Q: What does r2SCAN+U+rVV10 give for CoPO3F·3H2O (P-1, #2)?
A: The electrons per atom (filled shells, Co 3d) is 7.2, the band centre from the valence band top (filled shells, Co 3d) is -2.24 eV, the electrons per atom (filled shells, H 1s) is 0.4, the band centre from the valence band top (filled shells, H 1s) is -7.88 eV, the electrons per atom (filled shells, P 3p) is 1.0 and the band centre from the valence band top (filled shells, P 3p) is -6.00 eV.

Task: estimate the r2SCAN+U result for Rb2MnU3O12 (R-3m, #166).
Answer: electrons per atom (filled shells, U 5f) 2.4, band centre from the valence band top (filled shells, U 5f) -1.98 eV, electrons per atom (filled shells, O 2p) 4.6 and band centre from the valence band top (filled shells, O 2p) -2.17 eV

Task: estimate the DFT-r2SCAN result for CoTeSe2 (C2/m, #12).
Answer: electrons per atom (filled shells, Co 3d) 7.8, band centre from the Fermi level (filled shells, Co 3d) -2.10 eV, electrons per atom (filled shells, Te 5s) 2.0, band centre from the Fermi level (filled shells, Te 5s) -11.19 eV, electrons per atom (filled shells, Te 5p) 3.9 and band centre from the Fermi level (filled shells, Te 5p) -2.94 eV

Task: estimate the r2SCAN+U+rVV10 result for CsKCoCl4 (P2_1/m, #11).
Answer: electrons per atom (filled shells, Cl 3p) 5.7 and band centre from the valence band top (filled shells, Cl 3p) -1.63 eV

Task: estimate the DFT-r2SCAN result for α-KYbW.
Answer: electrons per atom (filled shells, W 5d) 3.1, band centre from the valence band top (filled shells, W 5d) -4.08 eV, electrons per atom (filled shells, O 2p) 4.8 and band centre from the valence band top (filled shells, O 2p) -2.34 eV

Task: estimate the DFT-r2SCAN result for TiRh5Si (P4/mmm).
Answer: electrons per atom (filled shells, Ti 3d) 2.7, band centre from the Fermi level (filled shells, Ti 3d) -2.21 eV, electrons per atom (filled shells, Rh 4d) 8.3, band centre from the Fermi level (filled shells, Rh 4d) -2.72 eV, electrons per atom (filled shells, Si 3p) 2.7 and band centre from the Fermi level (filled shells, Si 3p) -4.13 eV

Q: What does r2SCAN+rVV10 give for Cr4TiTe8 (P-3m1, #164)?
A: The electrons per atom (filled shells, Te 5p) is 4.4 and the band centre from the Fermi level (filled shells, Te 5p) is -3.03 eV.

Task: estimate the DFT-r2SCAN result for ordered Sc2SbTe0.5Se0.5 (P2/m, #10).
Answer: electrons per atom (filled shells, Sc 3d) 1.9, band centre from the Fermi level (filled shells, Sc 3d) -2.87 eV, electrons per atom (filled shells, Sb 5s) 1.6, band centre from the Fermi level (filled shells, Sb 5s) -10.05 eV, electrons per atom (filled shells, Sb 5p) 4.0 and band centre from the Fermi level (filled shells, Sb 5p) -3.11 eV

Task: estimate the r2SCAN+U result for CuMn2Ti3(PO4)6 (P1).
Answer: electrons per atom (filled shells, Cu 3d) 9.1, band centre from the valence band top (filled shells, Cu 3d) -2.27 eV, electrons per atom (filled shells, Mn 3d) 5.1, band centre from the valence band top (filled shells, Mn 3d) -3.11 eV, electrons per atom (filled shells, Ti 3d) 1.9 and band centre from the valence band top (filled shells, Ti 3d) -5.68 eV

Q: What does DFT-r2SCAN give for Sc2Mg2Ag3Zn (P-4m2)?
A: The electrons per atom (filled shells, Sc 3d) is 2.2, the band centre from the Fermi level (filled shells, Sc 3d) is -1.60 eV, the electrons per atom (filled shells, Ag 4d) is 9.8, the band centre from the Fermi level (filled shells, Ag 4d) is -5.30 eV, the electrons per atom (filled shells, Zn 3d) is 10 and the band centre from the Fermi level (filled shells, Zn 3d) is -7.34 eV.

Q: What does DFT-r2SCAN give for Sc3Ir7B2 (Cmmm, #65)?
A: The electrons per atom (filled shells, Sc 3d) is 1.8, the band centre from the Fermi level (filled shells, Sc 3d) is -2.78 eV, the electrons per atom (filled shells, Ir 5d) is 8.0, the band centre from the Fermi level (filled shells, Ir 5d) is -3.26 eV, the electrons per atom (filled shells, B 2p) is 2.7 and the band centre from the Fermi level (filled shells, B 2p) is -5.68 eV.

Task: estimate the DFT-r2SCAN result for Hf2CuGa (Amm2, #38).
Answer: electrons per atom (filled shells, Ga 4p) 2.6 and band centre from the Fermi level (filled shells, Ga 4p) -2.70 eV

Task: estimate the DFT-r2SCAN result for Cu5O(PO4)3 (P2_1/m, #11).
Answer: electrons per atom (filled shells, Cu 3d) 9.2, band centre from the Fermi level (filled shells, Cu 3d) -2.40 eV, electrons per atom (filled shells, P 3p) 1.0, band centre from the Fermi level (filled shells, P 3p) -6.08 eV, electrons per atom (filled shells, O 2p) 5.1 and band centre from the Fermi level (filled shells, O 2p) -4.00 eV

Q: What does DFT-r2SCAN give for FeAl6 (Cmcm, #63)?
A: The electrons per atom (filled shells, Fe 3d) is 7.2, the band centre from the Fermi level (filled shells, Fe 3d) is -1.97 eV, the electrons per atom (filled shells, Al 3p) is 2.1 and the band centre from the Fermi level (filled shells, Al 3p) is -4.53 eV.

Q: What does DFT-r2SCAN give for SrIrAl2 (Cmcm, #63)?
A: The electrons per atom (filled shells, Ir 5d) is 8.4, the band centre from the Fermi level (filled shells, Ir 5d) is -2.78 eV, the electrons per atom (filled shells, Al 3p) is 2.3 and the band centre from the Fermi level (filled shells, Al 3p) is -2.93 eV.

Q: What does DFT-r2SCAN give for tellurium dioxide (C2, #5)?
A: The electrons per atom (filled shells, Te 5s) is 1.4, the band centre from the valence band top (filled shells, Te 5s) is -8.12 eV, the electrons per atom (filled shells, Te 5p) is 1.9, the band centre from the valence band top (filled shells, Te 5p) is -4.27 eV, the electrons per atom (filled shells, O 2p) is 5.0 and the band centre from the valence band top (filled shells, O 2p) is -2.66 eV.